Q: What does DFT-PBE give for Au4InGe (space group P-6m2)?
A: The V/N is 19.3 A^3/atom.